First-principles data

Task: estimate the r2SCAN+U result for TcCrBa₂O₆ (space group Fm3̄m, #225).
Answer: heat of formation -2.59 eV/atom

Q: What does r2SCAN+rVV10 give for Li2MgSiSe4 (space group I-4)?
A: The volume per atom is 23.4 Å³ per atom.